DFT results

r²SCAN predicts that Mg4Hg3In (Pmmm, #47) has a density of 8.06 g/cm³, an energy above competing phases of 14 meV/atom, a cohesive energy of 1.52 eV/atom and a states at Fermi level of 0.32 per eV per atom.

r²SCAN gives CaCo3Si2 (Imma, #74) a volume of 13.6 Å³ per atom.

r²SCAN predicts that MgAlO(PO4) (P21/c) has a bulk modulus of 90 GPa.

G0W0@r2SCAN predicts that Mg2HgCdSe4 (I-42m, #121) (atoms: as cut) has a theoretical band gap by G0W0 of 2.38 eV.

r2SCAN+U gives the (0 1 0) facet of VO (vanadium monoxide) (Pmmn, #59) (on: cation) an adsorption energy of H on a metal or metalloid ion of 0.06 eV.

r²SCAN gives beta-rubidium oxalate a depth of the self-trapped hole's level of 3.29 eV and a hole self-trapping energy of 1.312 eV.

r²SCAN predicts that Cu2HgIn2S5 (C2221, #20) has a volume of 22.1 Å³ per atom.

r2SCAN+U predicts that Ge2MoO6 (C2/c, #15) has an energy of formation of -1.85 eV per atom.

r2SCAN+rVV10 predicts that the (0 2 3) facet of K2TeS3 (potassium thiotellurite) (P21/c, #14) has a surface energy of 0.25 J/m².

r²SCAN predicts that the (110) surface of Zr2RuOs (Fm-3m) has a work function of 4.24 eV.

r²SCAN gives CaCu5-type YNi5 a largest atomic moment of 0.51 μB, a magnetisation of 0.28 T, a size of the spin polarisation at Fermi level of 52 % and a lead of parallel spins over the best other order of 25 meV per magnetic atom.

r²SCAN gives Y31RuAg32 (Im-3m, #229) a volume of 23.5 Å³ per atom.

HSE predicts that Cu2ZnSiTe2S2 (C2) has a theoretical least direct gap of 1.74 eV, a density of 4.98 g/cm³ and an energy above competing phases of 62 meV/atom.

r2SCAN+rVV10 gives stannite-type Cu2HgSiTe4 a density of 6.53 g/cm³, an energy above competing phases of 0 meV/atom and a cohesive energy of 3.11 eV/atom. As measured, it has a density of 6.5416 g/cm³ (tetragonal, calculated from X-ray cell).

r2SCAN+D4 predicts that ScSbS3 (R3m, #160) has a bulk modulus of 37 GPa.

r²SCAN predicts that the Nb4W5 (1 1 6) surface (I4/mmm, #139) has a surface energy of 3.27 J/m².